crystal; symmetry; case; method; remark; net spin on the atom (in its Voronoi cell) [electrons]
monoclinic ZrO2; P21/c; Al on Zr's site next to C on O's site, charge 0, spin 1/2, on the O site with 3 Zr at a mean 2.09 Å, about C1 symmetry, nucleus: C with 1 O at 1.45 Å, 1 Al at 1.95 Å and 2 Zr at 2.22 to 2.78 Å, part of the defect and with the most spin; r²SCAN on HSE06 geometries; this charge is never the stable one; 0.720